First-principles data

| Compound | Symmetry | Theory | Result |
|---|---|---|---|
| RbAgC2 | P4/mmm, tetragonal | LDA | elastic constant C33 325.3 GPa; elastic constant C44 1.63 GPa; Poisson's ratio (Voigt–Reuss–Hill average) 0.304 |
| SiP | R3m, rhombohedral | rVV10 | elastic constant C33 36.50 GPa; elastic constant C44 10.71 GPa; Poisson's ratio (Voigt–Reuss–Hill average) 0.223 |
| RuCu3Al4 | P4/mmm, tetragonal | HSE | elastic constant C33 175.2 GPa; elastic constant C44 105.1 GPa; Poisson's ratio (Voigt–Reuss–Hill average) 0.324; polycrystalline longitudinal elastic wave velocity vl 5.902 km/s; polycrystalline shear wave velocity 3.013 km/s; Debye temperature from elastic constants 425.7 K |
| MoFe7 | P-6m2 | GGA-PBEsol | elastic constant C33 542.2 GPa; elastic constant C44 161.9 GPa; Poisson's ratio (Voigt–Reuss–Hill average) 0.257; polycrystalline longitudinal elastic wave velocity vl 7.110 km/s; polycrystalline shear wave velocity 4.066 km/s; Debye temperature from elastic constants 612.6 K |
| Ruddlesden-Popper Ba2SnO4 | I4/mmm | HSE | elastic constant C33 193.0 GPa; elastic constant C44 46.16 GPa; Poisson's ratio (Voigt–Reuss–Hill average) 0.279; polycrystalline longitudinal elastic wave velocity vl 5.274 km/s; polycrystalline shear wave velocity 2.921 km/s; Debye temperature from elastic constants 381.8 K |
| Zr4Si2CN | P-3m1, trigonal | GGA-PBEsol | elastic constant C33 298.3 GPa; elastic constant C44 134.2 GPa; Poisson's ratio (Voigt–Reuss–Hill average) 0.250; polycrystalline longitudinal elastic wave velocity vl 7.132 km/s; polycrystalline shear wave velocity 4.117 km/s; Debye temperature from elastic constants 546.4 K |
| BaBiAsO6 | P312 | GGA-PBEsol | elastic constant C33 107.0 GPa; elastic constant C44 33.67 GPa; Poisson's ratio (Voigt–Reuss–Hill average) 0.317; polycrystalline longitudinal elastic wave velocity vl 4.800 km/s; polycrystalline shear wave velocity 2.486 km/s; Debye temperature from elastic constants 332.7 K |
| BeCdSe2 | I-42d, tetragonal | HSE | elastic constant C33 80.56 GPa; elastic constant C44 40.36 GPa; Poisson's ratio (Voigt–Reuss–Hill average) 0.292; polycrystalline longitudinal elastic wave velocity vl 4.476 km/s; polycrystalline shear wave velocity 2.427 km/s; Debye temperature from elastic constants 287.3 K |